Crystal, Symmetry, Functional, Result
Ti4GaN2, Cmcm, anisotropic Eliashberg theory in r²SCAN, superconducting temperature by anisotropic Eliashberg theory in r2SCAN 0.0 K
Cu2ZnSiTe2S2, C2, phonons at Γ and the response to a field (r²SCAN+rVV10), "static permittivity, as AMSET was given it 11.0; polar phonon's effective energy 30 meV"